Computed values

formula & space group & case & method & remark & work function [eV] \\
\hline
Ba3IrO6 & C2/m & (010) surface, 9.0 Å film & PBEsol & not the ground state; doubtful: the cell isn't fully relaxed & 3.8 \\